When C30H30N8O6 (P-1, triclinic) is calculated with r2SCAN+rVV10, the mean Bader charge (C) is 0.39 e, the mean Bader charge (H) is 0.14 e, the mean Bader charge (O) is -1.24 e and the mean Bader charge (N) is -1.07 e.
We ran r2SCAN+rVV10 on Sr2PbCdCl8 (P2/m) and found that its mean Bader charge (Sr) is 1.63 e, its mean Bader charge (Pb) is 1.36 e, its mean Bader charge (Cd) is 1.26 e and its mean Bader charge (Cl) is -0.74 e.